{"compound": "ScBr3", "system": "Se substituting for Br in a sheet, with 4.17% selenium", "method": "DFT-r2SCAN", "ionization potential [eV]": 7.2}
{"compound": "(110)-oriented GaPdY2 surface", "space_group": "P4/mmm, tetragonal", "system": "thickness t = 4.9 Å", "method": "DFT-HSE06", "calculated band gap [eV]": 0.0}
{"compound": "(010)-oriented CsH2N surface", "space_group": "P21/m, monoclinic", "system": "thickness t = 10.4 Å", "method": "DFT-PBEsol", "electron affinity [eV]": 1.2}
{"compound": "Au7InGe2", "space_group": "I4/mmm, tetragonal", "system": "Ni substituting for Au (4-fold site), with 7.14% nickel", "method": "DFT-HSE06", "density of states within about 0.4 eV of the Fermi level [states/eV per atom]": 0.283}
{"compound": "Mg2CdZnS4", "space_group": "Cm", "system": "(010) surface, 8.0 Å film", "method": "DFT-HSE06", "electron affinity [eV]": 3.2}
{"compound": "Na2Ga2O2SSe", "space_group": "Pm", "system": "neutral S-on-Se antisite, 32-atom cell", "method": "r2SCAN+D3(BJ)", "calculated widest gap near the Fermi level [eV]": 3.095, "calculated gap between filled and empty levels [eV]": 3.095}
{"compound": "Ga3AlCu4Te8", "space_group": "C2, monoclinic", "method": "DFT-r2SCAN", "formation energy [eV per atom]": -0.4}
{"compound": "(110)-oriented Pd3MoHf4 surface", "space_group": "P4/mmm, tetragonal", "system": "thickness t = 4.6 Å", "method": "DFT-HSE06", "calculated band gap [eV]": 0.0}
{"compound": "CuRh3", "space_group": "I4/mmm, tetragonal", "system": "Ni substituting for Cu, substitution level 1/8", "method": "DFT-PBEsol", "density of states within about 0.4 eV of the Fermi level [states/eV per atom]": 1.247}
{"compound": "Au3RhMn4Sb4", "space_group": "P-43m, cubic", "method": "SevenNet-l3i5 (machine-learned potential)", "volume [Å³ per atom]": 21}
{"compound": "In2Ag7Au3", "space_group": "P2/m, monoclinic", "method": "HISS", "density of states within about 0.4 eV of the Fermi level [states/eV per atom]": 0.253}
{"compound": "BeRbF3", "space_group": "P212121, orthorhombic", "system": "neutral H interstitial, supercell of 40 atoms", "method": "DFT-r2SCAN", "net spin moment of the cell [μB]": 1}
{"compound": "ZnRb2Po2", "space_group": "Ibam, orthorhombic", "system": "neutral Po-site vacancy, supercell of 30 atoms", "method": "DFT-r2SCAN", "mean outward shift of the defect site's first shell of neighbours [Å]": -0.417, "largest shift of a host atom [Å]": 0.583}
{"compound": "(101)-oriented Zn5Cu4Rh surface", "space_group": "P4/mmm, tetragonal", "system": "thickness t = 11.6 Å", "method": "DFT-HSE06", "remark": "doubtful", "density of states within about 0.2 eV of the Fermi level [states/eV per atom]": 0.282}
{"compound": "Co8Al", "space_group": "I4/mmm", "system": "(100) surface, 11.1 Å film", "method": "DFT-PBEsol", "work function [eV]": 4.5}
{"compound": "HfTi2Ga2", "space_group": "P4/mbm", "system": "(100) surface, 14.4 Å film", "method": "DFT-HSE06", "density of states within about 0.2 eV of the Fermi level [states/eV per atom]": 0.774}
{"compound": "GaAlMg2S5", "space_group": "C2/m, monoclinic", "method": "rev-vdW-DF2", "volume [Å³ per atom]": 20}
{"compound": "In2Ag", "space_group": "Fm-3m, cubic", "system": "neutral In antisite on the Ag site, supercell of 24 atoms", "method": "HISS", "remark": "doubtful", "density of states within about 0.4 eV of the Fermi level [states/eV per atom]": 0.338}
{"compound": "Cu3Pt2Co3", "space_group": "Pmmm, orthorhombic", "system": "neutral Pt-site vacancy (next to 4 Co and 8 Cu), supercell of 32 atoms", "method": "DFT-PBEsol", "mean outward shift of the defect site's first shell of neighbours [Å]": -0.036, "largest shift of a host atom [Å]": 0.066}
{"compound": "(100)-oriented Ga2La5 surface", "space_group": "Ibam, orthorhombic", "system": "thickness t = 7.9 Å", "method": "MACE-MPA-0 (machine-learned potential)", "surface energy [J/m²]": 0.7}
{"compound": "InRu3Zr2", "space_group": "P4/mmm, tetragonal", "system": "neutral In antisite on the Ru site (next to 4 In, 6 Ru and 4 Zr), supercell of 24 atoms", "method": "DFT-r2SCAN", "mean outward shift of the defect site's first shell of neighbours [Å]": 0.050, "largest shift of a host atom [Å]": 0.123}
{"compound": "Sc4SbTeS2", "space_group": "P2/m, monoclinic", "method": "r2SCAN-L", "volume [Å³ per atom]": 21}
{"compound": "Ga4Cu2P2Se3S", "space_group": "C2, monoclinic", "method": "r2SCAN+D3(BJ)-ATM", "formation energy [eV per atom]": -0.6}
{"compound": "(010)-oriented Hg3S2Se surface", "space_group": "Cmc21, orthorhombic", "system": "thickness t = 3.6 Å", "method": "DFT-r2SCAN", "calculated smallest direct gap [eV]": 1.119}
{"compound": "(110)-oriented β-MoZnO4 surface", "system": "thickness t = 7.2 Å", "method": "DFT (LDA)", "ionization potential [eV]": 8.2}
{"compound": "Al2InP3", "space_group": "C2/m, monoclinic", "method": "DFT-PBEsol", "formation energy [eV per atom]": -0.2}
{"compound": "NiCo3Fe3", "space_group": "Fmm2, orthorhombic", "method": "DFT-PBEsol", "density of states within about 0.4 eV of the Fermi level [states/eV per atom]": 1.101, "spin polarisation near the Fermi level [%]": -26.27, "largest spin moment on one atom [μB]": 2.494}
{"compound": "In2Ag2S3Te", "space_group": "C2, monoclinic", "method": "SevenNet-0 (machine-learned potential)", "formation energy [eV per atom]": -0.4}
{"compound": "ZnHg2MgSe4", "space_group": "I-42m, tetragonal", "method": "DFT-r2SCAN", "shear modulus (Hill average) [GPa]": 17.28, "Young's modulus (Hill average) [GPa]": 46.77, "elastic constant C11 [GPa]": 67.57, "elastic constant C12 [GPa]": 46.55, "elastic constant C13 [GPa]": 46.35, "elastic constant C33 [GPa]": 64.68}
{"compound": "GaS2", "space_group": "P-1, triclinic", "system": "two-dimensional (2D) nanosheet, 2-layer", "method": "r2SCAN+D3(BJ)", "calculated band gap [eV]": 1.6}
{"compound": "Sn3Pt2Sc3", "space_group": "P-62m, hexagonal", "method": "SOGGA", "remark": "doubtful: it includes the strain energy of another functional's geometry", "formation energy [eV per atom]": -1.0}
{"compound": "AuCa2Ge2", "space_group": "C2/m, monoclinic", "system": "Ta substituting for Ca (11-fold site), substitution level 1/12", "method": "DFT-r2SCAN", "lattice constant a [Å]": 10.64, "lattice constant b [Å]": 4.443, "lattice constant c [Å]": 10.69, "mean distance from the doped site to its 11 nearest neighbours [Å]": 3.030, "change in volume per atom [%]": -1.856}